DFT results

Formula	Space group	Theory	Cl quadrupolar coupling constant CQ (absolute value) [MHz]	Highest nuclear quadrupole resonance frequency of chlorine [MHz]
NaAgTiCl6	P312, trigonal	r2SCAN+rVV10	15.8	8.63